First-principles data

Q: What does DFT-HSE06 give for rhombohedral CrRu2Sn [R-3m, no. 166]?
A: The mean atomic volume is 15 Å^3/atom.